crystal & case & theory & remark & result \\
\hline
TiN(111) with 1 ML NH on the next N sites and adsorbed B2H6 & molecularly adsorbed at 1.08 per nm² & r2SCAN+rVV10 & an idealized termination & min. nonbonded d(H···Ti), H in adsorbate, Ti in surface 3.23 Å; largest change in B–H bond distance upon adsorption 0.004 Å \\
SiHMe3 adsorbed on hydroxylated anatase TiO2(001), with 4.7 terminal OH per nm² & molecularly adsorbed at 0.78 per nm² & r2SCAN+rVV10 & the real surface's reconstruction is left out & min. nonbonded d(H···Ti), H in adsorbate, Ti in surface 2.85 Å \\